First-principles data

Task: estimate the r²SCAN result for the (103) facet of S2Zr9 (I41/amd).
Answer: E_surf 1.6 J/m^2

Q: What does r²SCAN give for the (100) facet of Ca12IrPb4 (Im-3m)?
A: The E_surf is 0.6 J/m^2.